DFT results

compound & symmetry & functional & highest spin magnetic moment among all atomic sites [μ_B] \\
\hline
triclinic Cu$_{4}$FeAs$_{2}$O$_{10}$ & P$\bar{1}$ & r2SCAN & 4.020 \\